{"formula": "LiBaGdS3", "sg": "C2/m", "xc": "r²SCAN shifted to the HSE06 gap", "static refractive index n(0)": 2.26, "high-frequency relative permittivity": 5.11, "real part of the complex refractive index at 589 nm": 2.38, "birefringence Δn at long wavelengths": 0.074, "birefringence Δn at 589 nm": 0.089, "Abbe no.": 14}
{"formula": "Ba5Pd2Au5", "sg": "C2/m, monoclinic", "xc": "r2SCAN meta-GGA", "principal EFG component V_zz at the Pd site [×10²¹ V/m²]": 9.79, "Pd quadrupolar asymmetry parameter η_Q": 0.07, "abs(C_Q) for Pd [MHz]": 156, "Pd NQR frequency ν_NQR (highest line) [MHz]": 46.8}
{"formula": "Ba2YMnTe5", "sg": "Cmc21, orthorhombic", "xc": "r²SCAN+rVV10", "net magnetization [μB/atom]": 0.44}
{"formula": "C17H19ClN2O", "sg": "P-1", "xc": "r²SCAN+rVV10", "minimum hydrogen–oxygen bond distance d_min [angstrom]": 1.02, "minimum carbon–hydrogen bond distance d_min [angstrom]": 1.08, "minimum N–N interatomic distance [angstrom]": 1.27, "minimum carbon–oxygen bond distance d_min [angstrom]": 1.33, "minimum C–C interatomic distance [angstrom]": 1.38, "minimum carbon–nitrogen bond distance d_min [angstrom]": 1.38}
{"formula": "Zr6FeGe2", "sg": "P-62m, hexagonal", "xc": "r2SCAN meta-GGA", "elastic stiffness constant C11 [GPa]": 200, "elastic stiffness constant C12 [GPa]": 78.9, "elastic stiffness constant C13 [GPa]": 90.3, "elastic stiffness constant C33 [GPa]": 118, "elastic stiffness constant C44 [GPa]": 73.7}
{"formula": "EuTi(BO3)2", "sg": "R-3, rhombohedral", "xc": "r2SCAN meta-GGA", "number of 2p electrons per boron atom in filled states": 1.0, "boron 2p band centre (filled states only, valence band top at zero) [eV]": -7.79, "number of 2p electrons per oxygen atom in filled states": 4.9, "oxygen 2p band centre (filled states only, valence band top at zero) [eV]": -6.07}
{"formula": "Na3LiZr2S6", "sg": "C2/m, monoclinic", "xc": "r2SCAN meta-GGA", "abs(C_Q) for Zr [MHz]": 0.624, "Zr NQR frequency ν_NQR (highest line) [MHz]": 0.169}
{"formula": "CeMgInBr6", "sg": "P-31c, trigonal", "xc": "r²SCAN+U", "Bader volume averaged over Ce sites [Å3]": 21.2, "Bader volume averaged over Mg sites [Å3]": 6.1, "Bader volume averaged over In sites [Å3]": 33.3, "Bader volume averaged over Br sites [Å3]": 42.3}